DFT results

r²SCAN ΔSCF on r²SCAN+rVV10 geometries run on clean RuAl(110) surface, Zn atom (bonded to 2 C, and to 2 Al and 2 Ru of the surface) of intact adsorbed ZnEt2, surface coverage 1.00 nm⁻² (remark: its lab check passed, but had no case like this; its calibration, in a metal, may not carry over; at best metastable, as a reacted form is lower) finished: Zn 2p3/2 core-level binding energy relative to EF (calibrated against one experimental peak) = 1021.42 eV
HSE06 ΔSCF on r²SCAN+rVV10 geometries run on bare amorphous InGaZnO4 substrate, surface Zn atom (bonded to 2 O, and to C of the adsorbate; 1.4 Å below the adsorbate-free surface's top heavy atom) beside the adsorbed product of the step AlMe2* → AlMe* + Me* (earlier: AlMe3 monomer dissociates at its bond to Me), surface coverage 0.86 nm⁻² (remark: its lab check passed, but had no case like this; one small patch, and a learned potential made the glass; its calibration, in a metal, may not carry over; the product may have lower forms) finished: Zn 2p3/2 binding energy (referenced to the vacuum level of the adsorbate-free surface, calibrated to one measured line) = 1027.58 eV
r²SCAN ΔSCF on r²SCAN+rVV10 geometries run on clean wurtzite ZnO(10-10), surface Zn atom (bonded to 2 O, and to 2 Cl of the adsorbate; 0.2 Å above the adsorbate-free surface's top heavy atom) beside the adsorbed product of the step MoO2Cl* → MoO2* + Cl* (earlier: MoO2Cl2 dissociates at its bond to Cl), surface coverage 0.75 nm⁻² (remark: its lab check passed, but had no case like this; its calibration, in a metal, may not carry over; the product may have lower forms) finished: Zn 2p3/2 binding energy (referenced to the vacuum level of the adsorbate-free surface, calibrated to one measured line) = 1027.16 eV